Computed values

monoclinic hafnium titanate (010) (P21/m, No. 11), 7.7-Å-thick slab by MACE-MPA-0+D3(BJ) (machine-learned potential) (remark: doubtful) => γ_surf 0.65 J m⁻²
MgZnO2 (P4/mmm), (110) surface, 6.4 Å film by MACE-MPA-0+D3(BJ) (machine-learned potential) => γ_surf 1.13 J m⁻²
PtCoO2 delafossite (11-20), 7.0-Å-thick slab by MACE-MPA-0 (machine-learned potential) => γ_surf 0.97 J m⁻²
Cu3Ni (Pm-3m), (111) surface, 6.1 Å film by PBE => γ_surf 1.85 J m⁻²
trigonal Sn3SSe2 (10-10) (P-3m1, No. 164), 3.6-Å-thick slab by PBEsol => γ_surf 0.52 J m⁻²
CdHgTe2 (R3m), (11-20) surface, 9.4 Å film by PBE => γ_surf 0.15 J m⁻²
tetragonal Au3Cu (110) (P4/mmm, No. 123), 8.1-Å-thick slab by rev-vdW-DF2 (remark: doubtful: it includes the strain energy of another functional's geometry) => γ_surf 1.36 J m⁻²
B1 yttrium monoantimonide (001), 9.3-Å-thick slab by PBE => γ_surf 0.54 J m⁻²
PtNiGe2 (Pmc21), (010) surface, 11.9 Å film by LDA => γ_surf 2.06 J m⁻²
triclinic Li9Al4 (110) (P-1, No. 2), 13.0-Å-thick slab by PBE => γ_surf 0.94 J m⁻²
chalcopyrite copper gallium selenide (110), 10.0-Å-thick slab by PBE => γ_surf 0.33 J m⁻²
monoclinic MoCrSi2 (001) (P21, No. 4), 14.1-Å-thick slab by r2SCAN => γ_surf 2.28 J m⁻²
PdSe (P63/mmc), (11-20) surface, 5.7 Å film by PBEsol => γ_surf 0.64 J m⁻²
wurtzite magnesium telluride (10-10), 16.0-Å-thick slab by PET-MAD-S 1.6 (machine-learned potential) => γ_surf 0.34 J m⁻²
orthorhombic TiVSi2 (100) (Immm, No. 71), 6.8-Å-thick slab by PBEsol => γ_surf 2.06 J m⁻²
trigonal In2AlP2Sb (11-20) (P-3m1, No. 164), 5.7-Å-thick slab by PBEsol => γ_surf 0.68 J m⁻²